Relaxed structures from a DFT study of S on As's site at the Al core of the 30° Shockley partial in AlAs (F-43m)

They can include metastable forms and reference structures, such as a clean host or a free molecule. Learned potentials proposed many of the starting structures, and made any amorphous part.

The defect in the dipole's cell (Al288As287S, net moment 1 μB), relaxed in r2SCAN:
576
Lattice="21.4726 -19.6914 0.9582 20.3661 19.6914 -0.876 0 0 16.0645" pbc="T T T"
As 12.513 9.418 -0.378
Al 14.849 10.23 -0.256
Al 28.769 10.251 -0.312
As 17.217 6.142 -0.207
As 24.186 6.134 -0.177
Al 19.54 6.953 -0.174
Al 26.492 6.958 -0.23
As 19.516 9.411 -0.186
As 26.467 9.41 -0.234
Al 21.836 10.229 -0.18
As 14.876 12.697 -0.229
Al 17.211 13.508 -0.151
Al 24.158 13.511 -0.172
Al 24.255 3.679 -0.12
As 21.842 12.687 -0.143
As 17.275 15.969 -0.06
As 24.191 15.969 -0.094
Al 15.19 0.405 0.034
Al 22.067 0.4 0.026
Al 19.61 16.804 -0.037
As 12.931 -0.437 0.091
Al 26.909 -2.864 0.224
Al 12.979 -2.894 0.27
As 29.342 -6.952 0.382
As 31.696 -3.599 0.375
Al 10.739 -6.253 0.468
Al 31.671 -6.089 0.474
As 10.738 -3.843 0.476
As 8.405 -7.003 0.598
Al 6.133 -2.873 0.725
Al 34.051 -2.832 0.834
As 6.209 -0.408 0.884
Al 3.955 0.429 0.96
As 41.268 -0.423 1.071
Al 38.972 0.408 1.136
As 34.214 -0.388 1.24
As 4.235 2.883 1.209
Al 6.6 3.674 1.279
As 6.654 6.142 1.374
Al 34.548 3.759 1.486
As 34.588 6.202 1.514
Al 9.002 6.928 1.548
As 32.249 2.998 1.595
Al 11.345 10.261 1.607
As 11.429 2.811 1.663
As 13.704 6.134 1.706
Al 29.956 7.001 1.653
As 29.945 9.445 1.667
Al 13.749 3.669 1.779
Al 27.733 3.689 1.823
As 20.708 6.133 1.841
As 27.665 6.145 1.764
Al 16.034 6.952 1.787
Al 23.023 6.95 1.832
As 16.021 9.415 1.765
As 22.994 9.406 1.823
Al 18.35 10.228 1.82
Al 25.307 10.224 1.784
As 25.301 12.676 1.82
As 30.079 -0.437 1.923
As 18.459 2.862 1.888
As 25.433 2.859 1.884
Al 20.775 3.676 1.901
As 18.366 12.689 1.858
Al 20.691 13.511 1.875
Al 23.067 16.807 1.939
As 9.534 -0.597 2.004
As 23.258 -0.421 2.035
Al 18.601 0.408 2.045
Al 25.56 0.402 2.005
As 20.743 15.971 1.963
As 16.301 -0.414 2.086
Al 11.711 0.379 2.057
As 18.735 -16.818 2.199
Al 21.062 -15.988 2.166
As 21.139 -13.528 2.246
Al 21.141 -6.148 2.248
As 21.082 -3.691 2.176
Al 16.427 -2.869 2.202
Al 23.397 -2.876 2.181
Al 16.532 -12.683 2.31
Al 23.466 -12.709 2.255
As 16.533 -10.231 2.33
As 23.49 -10.248 2.281
Al 18.848 -9.418 2.284
Al 25.819 -9.435 2.325
As 18.824 -6.962 2.264
As 25.812 -6.973 2.295
Al 14.177 -6.153 2.343
As 14.128 -3.698 2.29
As 28.097 -3.693 2.271
Al 30.419 -2.843 2.31
Al 32.213 0.651 2.302
Al 28.14 -6.154 2.366
As 30.495 -10.28 2.466
Al 11.895 -9.44 2.46
As 11.879 -6.997 2.487
As 32.84 -6.948 2.513
Al 9.554 -2.96 2.454
Al 7.242 -6.196 2.621
Al 35.184 -6.165 2.73
As 7.252 -3.755 2.691
As 35.242 -3.703 2.822
Al 37.596 -2.891 2.915
Al 7.514 0.4 2.863
As 2.842 -0.419 2.973
Al 0.552 0.417 3.033
As 37.815 -0.435 3.122
Al 35.518 0.367 3.227
As 7.796 2.836 3.291
As 35.662 2.851 3.445
Al 33.434 7.005 3.54
Al 10.172 3.583 3.6
As 10.178 6.073 3.589
As 12.512 9.415 3.639
Al 31.139 3.819 3.651
As 31.109 6.25 3.652
Al 12.506 6.935 3.69
Al 28.783 10.243 3.696
As 14.945 2.853 3.826
As 28.89 2.854 3.817
As 17.212 6.133 3.81
As 24.195 6.135 3.836
Al 19.537 6.948 3.844
Al 26.502 6.96 3.781
As 19.516 9.408 3.83
As 26.475 9.413 3.779
Al 14.846 10.23 3.763
Al 21.837 10.227 3.837
As 14.868 12.698 3.793
Al 24.164 13.511 3.844
As 21.956 2.858 3.915
Al 17.273 3.674 3.878
Al 24.262 3.678 3.889
As 21.846 12.687 3.873
Al 17.203 13.508 3.869
As 24.209 15.972 3.924
As 19.797 -0.418 4.046
As 26.689 -0.425 4.044
Al 22.094 0.402 4.031
Al 28.988 0.376 3.966
As 17.259 15.969 3.967
Al 19.592 16.803 3.983
Al 15.094 0.401 4.074
As 22.21 -16.811 4.169
Al 17.598 -15.993 4.232
Al 24.548 -15.986 4.179
As 17.608 -3.694 4.204
As 24.576 -3.699 4.211
Al 19.913 -2.873 4.174
Al 26.896 -2.874 4.246
As 12.775 -0.429 4.171
As 17.669 -13.529 4.3
As 24.624 -13.524 4.266
Al 19.986 -12.705 4.262
Al 26.962 -12.713 4.329
As 20.003 -10.244 4.289
As 26.995 -10.245 4.346
Al 15.378 -9.42 4.349
Al 22.324 -9.427 4.286
As 15.355 -6.97 4.334
As 22.308 -6.968 4.264
Al 24.632 -6.157 4.289
Al 17.663 -6.148 4.273
Al 12.957 -2.88 4.296
As 13.071 -10.249 4.436
Al 29.331 -9.43 4.45
As 29.344 -6.951 4.397
As 31.705 -3.592 4.383
Al 10.702 -6.159 4.496
Al 31.674 -6.085 4.487
As 10.659 -3.693 4.516
As 8.402 -7.001 4.61
Al 6.166 -2.898 4.737
Al 34.082 -2.856 4.833
As 6.361 -0.431 4.882
Al 32.28 0.668 4.892
Al 4.053 0.416 4.972
As 41.21 -0.423 5.099
Al 38.917 0.411 5.171
As 4.247 2.876 5.223
As 34.412 -0.445 5.267
Al 6.603 3.681 5.285
As 6.656 6.146 5.386
Al 34.567 3.76 5.473
As 34.598 6.204 5.525
As 32.279 3.004 5.64
Al 9.002 6.931 5.561
Al 11.344 10.263 5.622
As 11.39 2.783 5.696
As 13.692 6.116 5.725
Al 29.949 7.018 5.678
As 29.942 9.456 5.694
Al 13.734 3.646 5.801
Al 27.715 3.688 5.812
As 27.662 6.145 5.78
Al 16.026 6.941 5.803
Al 23.029 6.947 5.846
As 16.017 9.406 5.78
As 22.996 9.402 5.839
Al 18.347 10.222 5.835
Al 25.31 10.216 5.8
As 25.298 12.668 5.839
As 18.472 2.862 5.901
As 25.419 2.857 5.903
Al 20.788 3.677 5.916
As 20.713 6.133 5.856
As 18.365 12.683 5.871
Al 20.689 13.508 5.888
Al 23.06 16.808 5.947
As 16.343 -0.422 6.05
As 30.278 -0.364 5.962
Al 18.633 0.408 6.035
Al 25.532 0.4 6.034
As 20.74 15.968 5.972
As 23.238 -0.425 6.062
As 18.739 -16.817 6.226
Al 21.061 -15.985 6.189
As 21.08 -3.693 6.197
Al 16.444 -2.877 6.204
Al 23.393 -2.879 6.199
Al 11.65 0.374 6.234
As 21.138 -13.524 6.264
Al 16.538 -12.681 6.321
Al 23.464 -12.701 6.273
As 16.537 -10.229 6.348
As 23.492 -10.24 6.298
Al 18.85 -9.417 6.302
Al 25.822 -9.427 6.344
As 18.825 -6.962 6.284
As 25.82 -6.962 6.312
Al 14.191 -6.169 6.346
Al 21.141 -6.149 6.266
As 14.15 -3.716 6.277
As 28.123 -3.67 6.283
Al 30.449 -2.799 6.317
Al 11.9 -9.458 6.449
As 11.894 -7.021 6.448
Al 28.15 -6.137 6.38
As 30.495 -10.279 6.481
As 32.836 -6.946 6.53
Al 7.243 -6.221 6.644
Al 9.544 -3.017 6.627
As 7.235 -3.776 6.731
Al 35.178 -6.16 6.756
As 35.223 -3.695 6.862
Al 37.576 -2.882 6.942
As 2.841 -0.416 6.946
Al 0.553 0.42 7.018
Al 7.354 0.431 6.984
As 9.535 -0.61 7.247
As 37.756 -0.421 7.178
Al 35.461 0.434 7.308
As 7.773 2.856 7.312
As 35.661 2.894 7.469
Al 33.433 7.008 7.546
Al 10.164 3.601 7.631
Al 31.113 3.777 7.648
As 10.17 6.085 7.606
As 31.116 6.218 7.663
Al 12.505 6.939 7.707
As 12.511 9.418 7.654
Al 28.776 10.231 7.721
As 14.968 2.857 7.837
As 28.859 2.883 7.828
As 17.218 6.141 7.824
Al 26.502 6.948 7.799
As 19.515 9.409 7.846
As 26.471 9.401 7.799
Al 14.847 10.228 7.779
As 14.874 12.695 7.807
Al 29.031 0.433 7.914
As 21.96 2.857 7.938
Al 17.287 3.684 7.888
Al 24.269 3.676 7.914
As 24.193 6.131 7.856
Al 19.542 6.951 7.857
Al 21.836 10.225 7.851
As 21.837 12.683 7.889
Al 17.208 13.507 7.882
Al 24.153 13.501 7.859
As 24.173 15.959 7.939
As 26.733 -0.414 8.034
As 17.269 15.968 7.973
Al 19.602 16.804 7.997
As 12.991 -0.464 8.127
As 19.777 -0.416 8.072
Al 15.237 0.412 8.057
Al 22.079 0.401 8.058
As 22.213 -16.81 8.187
Al 24.551 -15.984 8.194
As 17.601 -3.691 8.225
As 24.585 -3.691 8.225
Al 19.908 -2.871 8.193
Al 17.607 -15.983 8.254
As 17.672 -13.522 8.317
As 24.624 -13.523 8.278
Al 19.989 -12.7 8.28
Al 26.963 -12.718 8.347
As 20.006 -10.241 8.306
Al 22.327 -9.424 8.304
As 22.313 -6.964 8.281
Al 24.637 -6.151 8.305
Al 17.659 -6.147 8.292
Al 13.018 -2.926 8.302
Al 26.907 -2.866 8.253
As 26.994 -10.249 8.363
Al 15.372 -9.421 8.364
As 15.349 -6.969 8.355
As 29.34 -6.952 8.414
As 31.688 -3.599 8.401
As 13.059 -10.238 8.454
Al 29.329 -9.431 8.466
Al 10.75 -6.308 8.495
Al 31.669 -6.087 8.505
As 10.781 -3.899 8.501
As 8.408 -7.021 8.631
Al 6.11 -2.901 8.754
Al 34.039 -2.824 8.862
As 6.149 -0.43 8.914
Al 3.908 0.441 9.004
As 41.252 -0.423 9.107
Al 38.961 0.411 9.167
As 4.231 2.887 9.246
As 34.201 -0.372 9.271
Al 6.599 3.679 9.318
As 6.652 6.144 9.41
Al 34.557 3.768 9.495
As 34.591 6.209 9.54
Al 8.999 6.934 9.583
Al 11.345 10.264 9.64
As 11.441 2.817 9.689
As 32.246 3.044 9.66
As 13.707 6.138 9.737
Al 29.958 6.999 9.69
As 29.947 9.442 9.716
As 9.599 -0.618 9.798
Al 13.765 3.676 9.81
As 27.668 6.143 9.805
Al 16.038 6.953 9.819
As 16.022 9.415 9.797
Al 25.31 10.224 9.814
As 25.304 12.677 9.85
As 18.465 2.863 9.918
As 25.441 2.859 9.932
Al 20.78 3.678 9.931
Al 27.741 3.688 9.86
As 20.711 6.135 9.872
Al 23.026 6.951 9.862
As 22.996 9.407 9.855
Al 18.351 10.228 9.852
As 18.366 12.689 9.89
Al 20.689 13.509 9.908
As 30.086 -0.427 9.961
Al 25.567 0.401 10.036
As 20.737 15.969 9.995
Al 23.058 16.804 9.974
As 16.327 -0.417 10.111
As 23.263 -0.42 10.071
Al 11.795 0.397 10.06
Al 18.621 0.409 10.074
As 18.738 -16.816 10.249
Al 21.062 -15.985 10.21
As 21.085 -3.69 10.212
Al 16.445 -2.873 10.232
Al 23.4 -2.875 10.215
As 21.138 -13.525 10.281
Al 16.536 -12.68 10.335
Al 23.465 -12.706 10.291
As 23.49 -10.244 10.316
Al 18.85 -9.416 10.317
As 18.827 -6.961 10.3
As 25.812 -6.969 10.329
Al 21.143 -6.146 10.282
As 14.152 -3.714 10.324
As 28.098 -3.688 10.303
Al 30.421 -2.837 10.338
Al 32.206 0.698 10.309
As 16.535 -10.229 10.363
Al 25.819 -9.431 10.36
Al 14.189 -6.168 10.374
Al 28.141 -6.15 10.398
Al 9.576 -3.02 10.434
As 30.494 -10.276 10.499
Al 11.902 -9.457 10.489
As 11.893 -7.02 10.518
As 32.839 -6.943 10.546
Al 7.248 -6.2 10.65
As 7.26 -3.753 10.713
Al 35.181 -6.156 10.763
Al 7.502 0.4 10.808
As 35.233 -3.688 10.855
Al 37.592 -2.89 10.948
As 2.816 -0.422 11.009
Al 0.534 0.42 11.068
As 37.808 -0.432 11.158
Al 35.513 0.365 11.256
As 7.822 2.819 11.309
As 35.631 2.851 11.48
Al 10.196 3.592 11.638
As 10.181 6.079 11.617
Al 33.439 7.012 11.561
Al 31.138 3.827 11.682
As 31.116 6.246 11.712
Al 12.511 6.94 11.723
As 12.513 9.419 11.67
Al 28.779 10.253 11.731
As 17.216 6.137 11.841
Al 26.497 6.967 11.811
As 26.473 9.419 11.813
Al 14.848 10.234 11.794
As 14.869 12.702 11.822
As 14.954 2.86 11.856
As 21.952 2.859 11.949
As 28.912 2.855 11.879
Al 17.28 3.678 11.908
Al 24.256 3.681 11.923
As 24.192 6.137 11.869
Al 19.54 6.951 11.874
As 19.518 9.41 11.861
Al 21.839 10.23 11.867
As 21.849 12.69 11.904
Al 17.205 13.509 11.901
Al 24.167 13.514 11.875
As 24.217 15.975 11.95
Al 28.992 0.373 12.003
As 17.259 15.971 11.997
Al 19.593 16.803 12.017
As 19.795 -0.417 12.085
As 26.692 -0.421 12.081
Al 15.116 0.408 12.084
Al 22.092 0.403 12.066
As 22.212 -16.809 12.207
Al 24.55 -15.983 12.22
As 17.608 -3.694 12.244
As 24.579 -3.695 12.246
Al 19.913 -2.873 12.21
As 12.808 -0.432 12.159
Al 17.588 -15.989 12.274
As 17.663 -13.529 12.332
As 24.624 -13.521 12.3
Al 19.984 -12.704 12.297
As 20 -10.244 12.324
Al 22.323 -9.426 12.321
As 22.309 -6.966 12.299
Al 24.633 -6.154 12.324
Al 17.663 -6.149 12.308
Al 12.966 -2.888 12.314
Al 26.9 -2.871 12.28
Al 26.963 -12.712 12.368
As 26.996 -10.244 12.38
Al 15.378 -9.422 12.382
As 15.355 -6.972 12.374
As 29.345 -6.946 12.431
As 31.702 -3.586 12.416
As 13.07 -10.247 12.477
Al 29.332 -9.427 12.484
Al 10.706 -6.164 12.508
Al 31.675 -6.083 12.522
As 10.67 -3.699 12.51
As 8.402 -6.992 12.645
Al 6.174 -2.887 12.767
Al 34.069 -2.845 12.867
As 6.382 -0.423 12.863
Al 32.266 0.692 12.899
Al 4.066 0.413 12.977
As 41.208 -0.423 13.137
Al 38.916 0.411 13.205
As 34.393 -0.412 13.307
As 4.259 2.872 13.251
Al 6.62 3.662 13.319
As 6.663 6.134 13.413
Al 34.563 3.756 13.504
S 32.279 3.039 13.644
As 34.568 6.189 13.56
Al 9.006 6.928 13.595
As 11.416 2.808 13.717
Al 29.936 7.033 13.715
As 29.938 9.468 13.729
Al 11.346 10.263 13.655
Al 13.746 3.662 13.834
Al 27.702 3.701 13.849
As 13.702 6.129 13.756
As 27.654 6.155 13.814
Al 16.033 6.949 13.835
As 16.022 9.413 13.811
Al 25.307 10.225 13.833
As 18.465 2.863 13.935
As 25.413 2.859 13.936
Al 20.78 3.678 13.948
As 20.711 6.135 13.889
Al 23.025 6.952 13.878
As 22.995 9.407 13.871
Al 18.351 10.227 13.867
As 18.37 12.687 13.902
As 25.302 12.676 13.871
Al 20.694 13.511 13.92
As 30.294 -0.329 14.007
As 20.75 15.971 14.003
Al 23.074 16.811 13.978
As 16.321 -0.416 14.088
As 23.233 -0.425 14.097
Al 18.616 0.408 14.07
Al 25.526 0.402 14.067
Al 21.06 -15.984 14.224
As 21.077 -3.694 14.233
Al 16.43 -2.871 14.238
Al 23.391 -2.879 14.234
Al 11.647 0.384 14.178
As 18.734 -16.817 14.26
As 21.137 -13.523 14.297
Al 23.465 -12.699 14.307
As 23.494 -10.237 14.331
Al 18.842 -9.424 14.336
As 18.819 -6.967 14.32
As 25.827 -6.955 14.345
Al 21.136 -6.151 14.301
As 14.133 -3.704 14.317
As 28.137 -3.652 14.317
Al 16.529 -12.697 14.355
As 16.524 -10.243 14.385
Al 25.825 -9.422 14.377
Al 14.182 -6.157 14.38
Al 28.158 -6.126 14.415
Al 30.47 -2.785 14.361
As 30.497 -10.28 14.513
Al 11.895 -9.439 14.485
As 11.882 -6.999 14.485
As 32.838 -6.945 14.562
Al 9.554 -2.964 14.607
Al 7.243 -6.196 14.678
Al 35.179 -6.156 14.784
As 7.248 -3.755 14.759
As 35.224 -3.688 14.887
Al 37.58 -2.883 14.974
As 9.592 -0.586 14.972
As 2.867 -0.414 14.967
Al 0.573 0.418 15.046
Al 7.427 0.412 14.979
As 37.76 -0.422 15.211
As 7.786 2.847 15.344
Al 35.465 0.419 15.356
As 35.62 2.884 15.498
As 10.176 6.079 15.637
Al 33.435 7.017 15.594
Al 10.172 3.59 15.66
Al 31.119 3.774 15.695
As 31.124 6.206 15.674
Al 12.506 6.939 15.739
As 28.87 2.882 15.839
As 14.962 2.858 15.872
Al 17.279 3.684 15.923
Al 29.021 0.43 15.962
As 21.949 2.856 15.969
As 19.762 -0.416 16.106
As 26.726 -0.412 16.064
As 22.221 -16.812 16.213
Al 24.56 -15.988 16.222
Al 19.898 -2.871 16.226
Al 17.587 -15.985 16.276
As 24.629 -13.526 16.308
Al 19.985 -12.704 16.313
As 20.003 -10.244 16.338
Al 22.326 -9.426 16.336
As 22.313 -6.966 16.313
Al 24.637 -6.151 16.337
Al 17.65 -6.144 16.325
As 17.588 -3.688 16.259
As 24.587 -3.691 16.257
As 17.663 -13.526 16.351
Al 26.969 -12.723 16.374
As 26.997 -10.252 16.393
Al 15.367 -9.417 16.4
As 15.338 -6.963 16.389
As 13.052 -10.229 16.489
Al 29.331 -9.433 16.497
